Computed values

Formula, Symmetry, System, Functional, Moment within spheres of topmost atoms (Rh) [μB]
RhBiGeO6(10-12) slab, "P-31c, #163", "terminated by 2 O, with 2 O and RhGe beneath", r2SCAN, 0.29